First-principles data

crystal	space group	system	functional	remark	result	measured
ScTiN2	No. 227	-	r²SCAN	-	bulk modulus 255 GPa	-
TiO2	R-3	-	HSE06+D3	-	energy of formation -3.10 eV/atom	TiO2 (phase not stated): formation enthalpy = -944.7 kJ/mol (298 K)
Hf2BAs	No. 194	spin-orbit: if heavy	the Boltzmann equation for a metal (r2SCAN, scaled by Ziman's formula, with PBEsol's spin-orbit correction)	-	phonon-limited resistivity at 77 K by Ziman's formula in r2SCAN, with any correction for spin-orbit coupling 2.56 μΩ cm	-
Cs2Li2HfO4	No. 12	temperature: 300	HSE	-	lattice thermal conductivity in its best direction at 300 K by the Boltzmann equation in HSE06 0.86 W/(m K); mean lattice thermal conductivity with one isotope of each element at 300 K by the Boltzmann equation in HSE06 0.77 W/(m K); share of the heat-carrying phonons' scattering that is by four-phonon collisions at 300 K by the Boltzmann equation in HSE06 22.0 %; free path beyond which half of the heat is carried at 300 K by the Boltzmann equation in HSE06 1.5 nm; lattice thermal conductivity along a at 300 K by the Boltzmann equation in HSE06 0.73 W/(m K); lattice thermal conductivity along b at 300 K by the Boltzmann equation in HSE06 0.86 W/(m K)	-
Be4As2Te	No. 119	-	r²SCAN	-	shear modulus 57 GPa; Young's modulus 136 GPa	-
HgTiO3	R-3	(11-23) surface	r²SCAN	-	surface energy 0.65 J/m2	-
Nb5SeS4	No. 187	-	GGA-PBEsol	-	shear modulus 102 GPa; Young's modulus 259 GPa	-
AlHf6N4	No. 194	-	r²SCAN	-	volume 14.1 Å³/atom	-
TlPbZrTaO6	No. 40	-	HSE	-	theoretical least direct gap 3.04 eV; density 9.28 g/cm³	-
Lu5Sn3O	I4/mcm	-	r2SCAN+rVV10	-	volume 23.5 Å³/atom	-
Rb3KGa4O8	P212121	-	HSE	-	theoretical least direct gap 4.95 eV	-
HfV3O8	Pc	temperature: 300, mass of: Hf, mass: 50.9	Boltzmann equation in r2SCAN+U, with Hf's mass set to 50.9	-	mean width of the phonons, as a share of their frequency, at 300 K by the Boltzmann equation in r2SCAN+U, with one element's mass changed 3.51 %; share of the lattice thermal conductivity that is tunnelling between modes at 300 K by the Boltzmann equation in r2SCAN+U, with one element's mass changed 29.79 %; share of the heat-carrying phonons' scattering that is by four-phonon collisions at 300 K by the Boltzmann equation in r2SCAN+U, with one element's mass changed 6.1 %; free path beyond which half of the heat is carried at 300 K by the Boltzmann equation in r2SCAN+U, with one element's mass changed 17.0 nm	-
AlSb	No. 205	-	HSE	-	theoretical least direct gap 0.50 eV	AlSb (zincblende, F-43m): smallest direct gap = 2.39 eV (0 K)
rocksalt AlP	No. 225	spin-orbit: if heavy	anisotropic Eliashberg theory in r2SCAN	-	superconducting temperature by anisotropic Eliashberg theory in r2SCAN, with any correction for spin-orbit coupling 11.3 K	-
Ni2GaAl	No. 225	-	r²SCAN	-	volume 11.8 Å³/atom	-
SrRhSi3	No. 107	-	r2SCAN, with independent particles	-	film's extinction coefficient k at 365 nm 2.37; film's refractive index n at 365 nm 2.26	-
Ni3Ga2Al	No. 19	-	r²SCAN	-	density 7.82 g/cm³; energy above competing phases 18 meV/atom; cohesive energy 4.34 eV/atom; states at Fermi level 0.32 per eV per atom	-
RhVO4	No. 30	-	r2SCANh	-	theoretical least direct gap 1.81 eV; density 6.06 g/cm³; energy above competing phases 59 meV/atom	-
CaCo4Sn2Sb10	No. 1	-	r2SCAN+rVV10	-	net moment 0.00 μB/atom	-
VSbO4	No. 109	temperature: 300, grain: 50	Boltzmann equation in PET-OMat, on a structure that the potential relaxed and DFT didn't	without scattering by spins	mean lattice thermal conductivity at 300 K by the Boltzmann equation in a learned potential 24.87 W/(m K); lattice thermal conductivity in its best direction at 300 K by the Boltzmann equation in a learned potential 30.44 W/(m K); lattice thermal conductivity in its worst direction at 300 K by the Boltzmann equation in a learned potential 22.08 W/(m K); ratio of the best direction's lattice thermal conductivity to the worst's at 300 K by the Boltzmann equation in a learned potential 1.38; mean lattice thermal conductivity with one isotope of each element at 300 K by the Boltzmann equation in a learned potential 25.03 W/(m K); lattice thermal conductivity along a at 300 K by the Boltzmann equation in a learned potential 22.08 W/(m K)	-
Ca3Ge2Cl12	No. 12	-	r2SCAN+rVV10	-	net moment 0.00 μB/atom	-
AlSnF5	No. 14	-	r²SCAN	-	shear modulus 16 GPa; Young's modulus 40 GPa	-
MnFeSi2	No. 4	-	r²SCAN	-	largest atomic moment 2.16 μB; magnetisation 0.80 T; size of the spin polarisation at Fermi level 72 %; lead of parallel spins over the best other order 6 meV per magnetic atom	-
TlAuS	C2/m	(10-1) surface	r²SCAN	-	surface energy 0.17 J/m2	-
luzonite-type InGa3P4	No. 215	-	r²SCAN	-	density 4.31 g/cm³; energy above competing phases 25 meV/atom; cohesive energy 3.52 eV/atom	-
K3Sr5ThF17	No. 6	-	r²SCAN	-	energy of formation -3.96 eV/atom	-
ZnGa4ON4	No. 44	(100) slab	r²SCAN	-	ionization energy 5.23 eV	-
Cu2ZnTi2Ta2O12	No. 48	-	r2SCAN+U	-	net moment 0.00 μB/atom	-
Mg5ZnGa2	No. 140	(112) slab	r²SCAN	-	work function 3.73 eV	-
PbSn2O6	No. 14	-	r²SCAN	-	bulk modulus 174 GPa	-
FeOF	No. 187	-	r2SCAN+U	-	density 4.08 g/cm³; energy above competing phases 95 meV/atom	FeOF (rutile, P42/mnm): density = 4.55 g/cm³ (single crystal, X-ray density, X-ray cell)
La4GeSe3	No. 221	-	r2SCAN+rVV10	-	net moment 0.00 μB/atom	-